Within r2SCAN+rVV10, one Cl guest atom on suspended monolayer graphene with a V2 vacancy in which the 4 rim carbons are replaced by O (where it lands) is found to have a distance along the surface normal from the sheet mid-plane of 2.31 angstrom, a partial charge on Cl (Bader) of -0.43 e, a m_Cl within the PAW augmentation sphere of 0.00 μ_B, a nearest-neighbor distance from guest Cl to sheet C of 2.10 angstrom, a max. atomic displacement (sheet) of 0.30 angstrom and a total spin magnetic moment of 0.00 μ_B.
an isolated Ar atom on free-standing pristine single-layer 1H-WSe2 (in its well within the opening) was studied in r2SCAN+rVV10 (remark: bonds of the sheet break open; new bonds form within the sheet), where its distance along the surface normal from the sheet mid-plane equals 0.04 angstrom, its partial charge on Ar (Bader) equals -0.10 e, its nearest-neighbor distance from guest Ar to sheet W equals 2.28 angstrom, its guest-induced pore widening (mean lateral shift of the nearest atoms away from the guest) equals 1.64 angstrom, its max. atomic displacement (sheet) equals 1.64 angstrom and its total spin magnetic moment equals 0.00 μ_B.
Within r2SCAN+rVV10, single Hf atom on freestanding pristine monolayer GaS (at its deepest site) (remark: a lower state that displaces an atom of the sheet isn't counted) is found to have an atom–sheet distance, measured from the sheet's mid-plane of 0.50 angstrom, an atoms-in-molecules (AIM) charge on Hf of 1.42 e and a distance of closest approach between Hf and S atoms of 2.77 angstrom.
Within r2SCAN+rVV10, one Fe atom on free-standing graphene with a four-atom vacancy (one C plus its three nearest neighbours removed) whose 6 rim atoms each carry one H (at the transition state for passing through) is found to have an atom–sheet distance, measured from the sheet's mid-plane of 0.45 angstrom, a Hirshfeld moment on Fe of 2.41 μ_B and a distance of closest approach between Fe and H atoms of 1.91 angstrom.
one S atom on free-standing graphene with a six-atom hole (one ring) (where it lands) was studied in r2SCAN+rVV10, where its distance along the surface normal from the sheet mid-plane equals 0.00 angstrom, its partial charge on S (Bader) equals 0.24 e, its m_S within the PAW augmentation sphere equals 0.00 μ_B, its nearest-neighbor distance from guest S to sheet C equals 1.78 angstrom, its max. atomic displacement (sheet) equals 0.17 angstrom and its total spin magnetic moment equals 0.00 μ_B.
one Ga atom on free-standing monolayer 1H-MoSe2 with a vacancy of one Mo and all its six Se neighbours (where it lands) was studied in r2SCAN+rVV10 (remark: this method missed its lab check), where its atom–sheet distance, measured from the sheet's mid-plane equals 0.00 angstrom.